DFT results

According to MS0, Pb₂HfZrO₆ (P1) has a V/N of 14.4 Å³/atom.
At the LDA level, MgPdCuGe (F4̄3m) shows a V/N of 14.1 Å³/atom.
According to r²SCAN, Ca₃As₂P (P6̄2m) (under uniaxial strain of +0.75% in the [0001] direction) has a V/N of 25.7 Å³/atom.
At the optPBE-vdW level, MgSe₂ (C2/m) (remark: doubtful: it relaxed to a cell whose proportions differ from the given one's by over 8%) shows a V/N of 25.5 Å³/atom.